DFT results

When the reaction AsH2C(CH3)3(g) → AsHC(CH3)3* + H* (dissociative adsorption; AsHC(CH3)3 goes to the Ga atom and H to the P atom) at two bonded surface atoms (bare Ga and bare P) on clean GaP(110) (1.25 nm² cell) is calculated with r2SCAN+rVV10, the saddle-point distance R(As···Ga) of the bond formed in the reaction is 2.47 angstrom, the saddle-point distance R(H···P) of the bond formed in the reaction is 1.72 angstrom, the saddle-point distance R(As···H) of the bond broken in the reaction is 1.83 angstrom and the transition-state ν_imag (lower bound) is 755 cm⁻¹.